DFT results

With r²SCAN, we obtain for Ta3W in Pm-3n, cubic a theoretical band gap of 0.00 eV. Calculations on Sr4ON2 in P2/m, monoclinic with r²SCAN yield a density of 3.99 g/cm³, an energy above competing phases of 21 meV/atom, a cohesive energy of 4.12 eV/atom and a states at Fermi level of 0.13 per eV per atom. Calculations on Ni2CoS6 in Pnnm, orthorhombic with r²SCAN yield a shear modulus of 63 GPa and a Young's modulus of 155 GPa. Calculations on ordered CuTe0.2S0.8 in P1, triclinic with r²SCAN yield a density of 5.20 g/cm³, an energy above competing phases of 12 meV/atom, a cohesive energy of 3.60 eV/atom and a states at Fermi level of 0.64 per eV per atom. With r²SCAN, we obtain for Mn2RhO6 in P-31m, trigonal a volume of 9.4 Å³ per atom. With r²SCAN+rVV10, we obtain for CuAuSe in Cmme a magnetic moment of 0.00 μB per atom. With HSE06, we obtain for CaB2C2 in I4/mcm a theoretical least direct gap of 1.69 eV. With r²SCAN+rVV10, we obtain for Mg2Sc2Te5 in Cm, monoclinic a formation energy of -1.24 eV per atom. Calculations on Ga2RuO6 in P-31m, trigonal with r²SCAN yield a volume of 9.9 Å³ per atom. With r²SCAN, we obtain for Mg2SiO4 in P-3m1 a magnetic moment of 0.00 μB per atom. Calculations on Bi2TeSe6 in C2/m, monoclinic with r²SCAN+rVV10 yield a density of 6.11 g/cm³, an energy above competing phases of 60 meV/atom and a cohesive energy of 2.83 eV/atom. Calculations on LiY2VN4 in C2, monoclinic (NM calculation) with r²SCAN yield a formation energy of -1.34 eV per atom. Calculations on Ni2CuSi2 in C2/m, monoclinic with r²SCAN yield a density of 6.68 g/cm³, an energy above competing phases of 18 meV/atom, a cohesive energy of 4.87 eV/atom and a states at Fermi level of 0.27 per eV per atom. Calculations on NaTiSe2 in R-3m with r²SCAN yield a formation energy of -1.40 eV per atom. Calculations on ordered Ge0.5Si0.5Se2 in Pc, monoclinic with r²SCAN+rVV10 yield a magnetic moment of 0.00 μB per atom. With r²SCAN, we obtain for NbCrPt5 in C2/m, monoclinic a formation energy of -0.54 eV per atom.